DFT results

[GW (G₀W₀@PBE)] Al5GaAs6 (Pmm2): theoretical bandgap = 1.93 eV
[r2SCAN meta-GGA] VMnP2 (P-3m1): net magnetic moment μ = 0.43 μB/atom